First-principles data

[LC-ωPBE-D3(BJ)/SMD//B3LYP-D4 with no outer waters] aqueous conversion of [Ti(C2O4)2(OH)2]²⁻ (distorted octahedral, singlet, ligand bound by 4 carboxyl O) to [TiO(C2O4)2(H2O)2]²⁻ (pentagonal bipyramidal, singlet, ligand bound by 4 carboxyl O), balanced by liquid water; ligand, in any protonation state: oxalate (remark: not checked against measurements): standard Gibbs energy change (ΔG°, 25 °C) = 32.1 kJ/mol
[PBE0-D3(BJ)/SMD//B3LYP-D4 with no outer waters] aqueous conversion of [Ca(OH)2(H2O)6] (distorted dodecahedral, singlet) to [Ca(OH)2(H2O)4] (octahedral, singlet), water in the balanced reaction taken as liquid (remark: not checked against measurements): standard Gibbs energy change (ΔG°, 25 °C) = 5.9 kJ/mol
[r2SCAN-D4/SMD//B3LYP-D4 with no outer waters] the aqueous conversion of [Ce(C4H4O6)(H2O)6]²⁺ (square antiprismatic, singlet, ligand bound by 1 alcohol O and 1 carboxyl O, protonated at alcohol O and carboxyl O) to [Ce(C4H4O6)(H2O)6]²⁺ (capped square antiprismatic, singlet, ligand bound by 1 alcohol O, 1 alcohol OH and 1 carboxyl O, protonated at carboxyl O and coordinated alcohol O), ligand, in any protonation state: L-tartrate (remark: not checked against measurements): standard Gibbs energy change (ΔG°, 25 °C) = 8.1 kJ/mol
[r2SCAN-D4/SMD//B3LYP-D4 with no outer waters] aqueous conversion of [Zn(HO2)2(H2O)3] (trigonal bipyramidal, singlet, ligand bound by 2 O, protonated at O ×2) to [Zn(HO2)(H2O2)(OH)(H2O)2] (trigonal bipyramidal, singlet, ligand bound by 1 O and 1 OH, protonated at O ×2 and coordinated O), balanced by liquid water; ligand, in any protonation state: peroxide (remark: not checked against measurements): standard Gibbs energy change (ΔG°, 25 °C) = -3.9 kJ/mol
[r2SCAN-D4/SMD//B3LYP-D4 with no outer waters] aqueous conversion of [Nb(SO4)(OH)3(H2O)2] (distorted octahedral, singlet, ligand bound by 1 sulfuryl O) to [NbO(SO4)(OH)(H2O)3] (pentagonal bipyramidal, singlet, ligand bound by 2 sulfuryl O), balanced by liquid water; ligand, in any protonation state: sulfate (remark: not checked against measurements): standard Gibbs energy change (ΔG°, 25 °C) = 5.3 kJ/mol
[ωB97M-V/SMD//B3LYP-D4 with no outer waters] aqueous conversion of [Ta(C2H6O7P2)(OH)3(H2O)] (octahedral, singlet, ligand bound by 2 phosphoryl O, protonated at alcohol O and phosphoryl O ×2) to [Ta(C2H6O7P2)(OH)3(H2O)2] (octahedral, singlet, ligand bound by 1 phosphoryl O, protonated at alcohol O and phosphoryl O ×2), balanced by liquid water; ligand, in any protonation state: 1-hydroxyethane-1,1-diphosphonate (remark: not checked against measurements): standard Gibbs energy change (ΔG°, 25 °C) = 27.9 kJ/mol
[ωB97M-V/SMD//B3LYP-D4 with 12 explicit outer waters and a learned potential's vibrations] aqueous conversion of [Ce(C6H4O2)(H2O)6]⁺ (dodecahedral, doublet, ligand bound by 2 phenolic O) to [Ce(C6H4O2)(H2O)5]⁺ (pentagonal bipyramidal, doublet, ligand bound by 2 phenolic O), balanced by liquid water; ligand, in any protonation state: catecholate (remark: not checked against measurements; unsure by about 10 kJ/mol): standard Gibbs energy change (ΔG°, 25 °C) = 27.0 kJ/mol
[ωB97M-V/SMD//B3LYP-D4 with no outer waters] aqueous conversion of [B(C2O4)(OH)(H2O)] (tetrahedral, singlet, ligand bound by 2 carboxyl O) to [B(C2HO4)(OH)2(H2O)] (tetrahedral, singlet, ligand bound by 1 carboxyl O, protonated at carboxyl O), balanced by liquid water; ligand, in any protonation state: oxalate (remark: not checked against measurements): standard Gibbs energy change (ΔG°, 25 °C) = 33.3 kJ/mol
[ωB97M-V/SMD//B3LYP-D4 with 12 explicit outer waters and a learned potential's vibrations] aqueous conversion of [Ce(C4H4O6)(H2O)6]²⁺ (square antiprismatic, singlet, ligand bound by 1 alcohol O and 1 carboxyl O, protonated at alcohol O and carboxyl O) to [Ce(C4H4O6)(H2O)7]²⁺ (capped square antiprismatic, singlet, ligand bound by 1 alcohol O and 1 carboxyl O, protonated at alcohol O and carboxyl O), balanced by liquid water; ligand, in any protonation state: L-tartrate (remark: not checked against measurements; unsure by about 10 kJ/mol): standard Gibbs energy change (ΔG°, 25 °C) = 8.0 kJ/mol
[ωB97M-V/SMD//B3LYP-D4 with no outer waters] aqueous conversion of [Cu(C10H12N2O8)]²⁻ (distorted octahedral, doublet, ligand bound by 2 amine N and 4 carboxyl O) to [Cu(C10H12N2O8)(H2O)]²⁻ (square pyramidal, doublet, ligand bound by 2 amine N and 2 carboxyl O), balanced by liquid water; ligand, in any protonation state: ethylenediaminetetraacetate (remark: not checked against measurements): standard Gibbs energy change (ΔG°, 25 °C) = 30.1 kJ/mol
[r2SCAN-D4/SMD//B3LYP-D4 with no outer waters] aqueous conversion of [Zn(C6H5O2)(H2O)4]⁺ (octahedral, singlet, ligand bound by 1 phenolic O and 1 phenolic OH, protonated at coordinated phenolic O) to [Zn(C6H5O2)(H2O)3]⁺ (trigonal bipyramidal, singlet, ligand bound by 1 phenolic O and 1 phenolic OH, protonated at coordinated phenolic O), balanced by liquid water; ligand, in any protonation state: catecholate (remark: not checked against measurements): standard Gibbs energy change (ΔG°, 25 °C) = 9.5 kJ/mol
[r2SCAN-D4/SMD//B3LYP-D4 with no outer waters] aqueous conversion of [Cu(S2O3)(H2O)3] (square pyramidal, doublet, ligand bound by 1 S and 1 sulfuryl O) to [Cu(S2O3)(H2O)2] (square planar, doublet, ligand bound by 1 S and 1 sulfuryl O), balanced by liquid water; ligand, in any protonation state: thiosulfate (remark: not checked against measurements): standard Gibbs energy change (ΔG°, 25 °C) = 9.5 kJ/mol
[r2SCAN-D4/SMD//B3LYP-D4 with no outer waters] the aqueous conversion of [Zn(H3SiO4)(OH)(H2O)4] (octahedral, singlet, ligand bound by 1 O, protonated at O ×3) to [Zn(H3SiO4)(OH)(H2O)2] (tetrahedral, singlet, ligand bound by 1 O, protonated at O ×3), balanced by liquid water; ligand, in any protonation state: silicate (remark: not checked against measurements): standard Gibbs energy change (ΔG°, 25 °C) = -2.2 kJ/mol
[ωB97M-V/SMD//B3LYP-D4 with no outer waters] aqueous conversion of [Mn(C3H4N2)(H2O)5]²⁺ (octahedral, sextet, ligand bound by 1 ring N, protonated at ring N) to [Mn(C3H4N2)(H2O)6]²⁺ (pentagonal bipyramidal, sextet, ligand bound by 1 ring N, protonated at ring N), balanced by liquid water; ligand, in any protonation state: imidazole (remark: not checked against measurements): standard Gibbs energy change (ΔG°, 25 °C) = 14.5 kJ/mol
[ωB97M-V/SMD//B3LYP-D4 with 12 explicit outer waters and a learned potential's vibrations] aqueous conversion of [Cu(C2H8N2)(OH)(H2O)2]⁺ (square pyramidal, doublet, ligand bound by 2 amine N) to [Cu(C2H8N2)(OH)(H2O)]⁺ (square planar, doublet, ligand bound by 2 amine N), balanced by liquid water; ligand, in any protonation state: ethylenediamine (remark: not checked against measurements; unsure by about 10 kJ/mol): standard Gibbs energy change (ΔG°, 25 °C) = 5.0 kJ/mol
[LC-ωPBE-D3(BJ)/SMD//B3LYP-D4 with no outer waters] aqueous conversion of [WOCl(OH)2(H2O)2] (distorted octahedral, doublet) to [WOCl(OH)2(H2O)] (square pyramidal, doublet), water in the balanced reaction taken as liquid (remark: not checked against measurements): standard Gibbs energy change (ΔG°, 25 °C) = 5.9 kJ/mol
[r2SCAN-D4/SMD//B3LYP-D4 with no outer waters] aqueous conversion of [RuO(HO2)(O2)(OH)(H2O)] (trigonal bipyramidal, triplet, ligand bound by 2 O, protonated at O) to [RuO(HO2)2(OH)2] (trigonal bipyramidal, singlet, ligand bound by 2 O, protonated at O ×2), balanced by liquid water; ligand, in any protonation state: peroxide (remark: not checked against measurements; a ligand is largely a radical, so the oxidation state is only formal): standard Gibbs energy change (ΔG°, 25 °C) = -21.0 kJ/mol
[PBE0-D3(BJ)/SMD//B3LYP-D4 with no outer waters] aqueous conversion of [Co(C2H2N3)(H2O)5]⁺ (octahedral, quartet, ligand bound by 1 ring N) to [Co(C2H3N3)(OH)(H2O)3]⁺ (trigonal bipyramidal, quartet, ligand bound by 1 ring N, protonated at ring N), balanced by liquid water; ligand, in any protonation state: 1,2,4-triazole (remark: not checked against measurements): standard Gibbs energy change (ΔG°, 25 °C) = 19.4 kJ/mol
[ωB97M-V/SMD//B3LYP-D4 with 12 explicit outer waters and a learned potential's vibrations] aqueous conversion of [Cu(C2H8N2)(H2O)3]²⁺ (square pyramidal, doublet, ligand bound by 2 amine N) to [Cu(C2H8N2)(H2O)4]²⁺ (octahedral, doublet, ligand bound by 2 amine N), balanced by liquid water; ligand, in any protonation state: ethylenediamine (remark: not checked against measurements; unsure by about 10 kJ/mol): standard Gibbs energy change (ΔG°, 25 °C) = 6.0 kJ/mol
[ωB97M-V/SMD//B3LYP-D4 with no outer waters] aqueous conversion of [Co(HPO4)(H2O)5] (octahedral, quartet, ligand bound by 1 phosphoryl O, protonated at phosphoryl O) to [Co(HPO4)(H2O)4] (square pyramidal, quartet, ligand bound by 1 phosphoryl O, protonated at phosphoryl O), balanced by liquid water; ligand, in any protonation state: phosphate (remark: not checked against measurements; a structure keeps a stray imaginary mode): standard Gibbs energy change (ΔG°, 25 °C) = 18.2 kJ/mol
[ωB97M-V/SMD//B3LYP-D4 with 12 explicit outer waters and a learned potential's vibrations] the aqueous conversion of [Ti(C4H6NO4)(OH)3(H2O)] (octahedral, singlet, ligand bound by 1 amine N and 1 carboxyl O, protonated at carboxyl O) to [Ti(C4H5NO4)(OH)2(H2O)] (octahedral, singlet, ligand bound by 1 amine N and 2 carboxyl O), balanced by liquid water; ligand, in any protonation state: L-aspartate (remark: not checked against measurements; unsure by about 10 kJ/mol): standard Gibbs energy change (ΔG°, 25 °C) = 6.0 kJ/mol
[ωB97M-V/SMD//B3LYP-D4 with 12 explicit outer waters and a learned potential's vibrations] aqueous conversion of [Y(C2H3O2)(H2O)6]²⁺ (dodecahedral, singlet, ligand bound by 2 carboxyl O) to [Y(C2H3O2)(H2O)8]²⁺ (tricapped trigonal prismatic, singlet, ligand bound by 1 carboxyl O), balanced by liquid water; ligand, in any protonation state: acetate (remark: not checked against measurements; unsure by about 10 kJ/mol): standard Gibbs energy change (ΔG°, 25 °C) = 36.0 kJ/mol
[ωB97M-V/SMD//B3LYP-D4 with no outer waters] aqueous conversion of [Bi(C5H7O2)(H2O)6]²⁺ (square antiprismatic, singlet, ligand bound by 2 carbonyl O) to [Bi(C5H7O2)(H2O)5]²⁺ (pentagonal bipyramidal, singlet, ligand bound by 2 carbonyl O), balanced by liquid water; ligand, in any protonation state: acetylacetonate (remark: not checked against measurements): standard Gibbs energy change (ΔG°, 25 °C) = -3.7 kJ/mol
[ωB97M-V/SMD//B3LYP-D4 with no outer waters] aqueous conversion of [Hg(C3H4N2)(OH)(H2O)]⁺ (T-shaped, singlet, ligand bound by 1 ring N, protonated at ring N) to [Hg(C3H4N2)(OH)]⁺ (linear, singlet, ligand bound by 1 ring N, protonated at ring N), balanced by liquid water; ligand, in any protonation state: imidazole (remark: not checked against measurements): standard Gibbs energy change (ΔG°, 25 °C) = -3.3 kJ/mol
[r2SCAN-D4/SMD//B3LYP-D4 with no outer waters] aqueous conversion of [Ce(C2H4NO2)(OH)(H2O)5]⁺ (distorted dodecahedral, doublet, ligand bound by 1 amine N and 1 carboxyl O) to [Ce(C2H4NO2)(OH)(H2O)3]⁺ (octahedral, doublet, ligand bound by 1 amine N and 1 carboxyl O), balanced by liquid water; ligand, in any protonation state: glycinate (remark: not checked against measurements; Ce's f orbital was held fixed, which can move it by several kJ/mol): standard Gibbs energy change (ΔG°, 25 °C) = 7.2 kJ/mol
[LC-ωPBE-D3(BJ)/SMD//B3LYP-D4 with no outer waters] the aqueous conversion of [CuF(H2O)2] (T-shaped, singlet) to [CuF(H2O)] (linear, singlet), balanced by liquid water (remark: not checked against measurements): standard Gibbs energy change (ΔG°, 25 °C) = -8.7 kJ/mol
[LC-ωPBE-D3(BJ)/SMD//B3LYP-D4 with no outer waters] aqueous conversion of [VOF2(OH)(H2O)2] (distorted octahedral, singlet) to [VOF2(OH)] (tetrahedral, singlet), water in the balanced reaction taken as liquid (remark: not checked against measurements): standard Gibbs energy change (ΔG°, 25 °C) = -13.4 kJ/mol
[LC-ωPBE-D3(BJ)/SMD//B3LYP-D4 with no outer waters] aqueous conversion of [Hg(C2H8N2)(H2O)3]²⁺ (distorted square pyramidal, singlet, ligand bound by 2 amine N) to [Hg(C2H9N2)(OH)(H2O)]²⁺ (T-shaped, singlet, ligand bound by 1 amine N, protonated at amine N), balanced by liquid water; ligand, in any protonation state: ethylenediamine (remark: not checked against measurements): standard Gibbs energy change (ΔG°, 25 °C) = -19.3 kJ/mol
[ωB97M-V/SMD//B3LYP-D4 with no outer waters] aqueous conversion of [In(C3H4N2)(H2O)5]³⁺ (octahedral, singlet, ligand bound by 1 ring N, protonated at ring N) to [In(C3H4N2)(H2O)6]³⁺ (pentagonal bipyramidal, singlet, ligand bound by 1 ring N, protonated at ring N), balanced by liquid water; ligand, in any protonation state: pyrazole (remark: not checked against measurements; a structure keeps a stray imaginary mode): standard Gibbs energy change (ΔG°, 25 °C) = 17.2 kJ/mol
[r2SCAN-D4/SMD//B3LYP-D4 with no outer waters] aqueous conversion of [In(C2H3O2)2(H2O)4]⁺ (octahedral, singlet, ligand bound by 2 carboxyl O) to [In(C2H3O2)2(H2O)5]⁺ (pentagonal bipyramidal, singlet, ligand bound by 2 carboxyl O), balanced by liquid water; ligand, in any protonation state: acetate (remark: not checked against measurements): standard Gibbs energy change (ΔG°, 25 °C) = 18.4 kJ/mol
[ωB97M-V/SMD//B3LYP-D4 with 12 explicit outer waters and a learned potential's vibrations] the aqueous conversion of [MoO2(OH)2(H2O)] (trigonal bipyramidal, singlet) to [MoO2(OH)2(H2O)2] (octahedral, singlet), balanced by liquid water (remark: not checked against measurements; unsure by about 10 kJ/mol): standard Gibbs energy change (ΔG°, 25 °C) = 9.0 kJ/mol
[LC-ωPBE-D3(BJ)/SMD//B3LYP-D4 with no outer waters] aqueous conversion of [TiCl2(H2O)4]⁺ (octahedral, doublet) to [TiCl2(H2O)5]⁺ (pentagonal bipyramidal, doublet), water in the balanced reaction taken as liquid (remark: not checked against measurements): standard Gibbs energy change (ΔG°, 25 °C) = 38.0 kJ/mol